Simulation summary

DFT-r2SCAN run on HfO2 (space group Pca2_1), strontium dopant on a hafnium site adjacent to a magnesium dopant on a hafnium site finished: binding energy for Mg_Hf (q = -2) + Sr_Hf (q = -2) -> (Mg_Hf–Sr_Hf) (q = -4) (positive means attraction) = -0.55 eV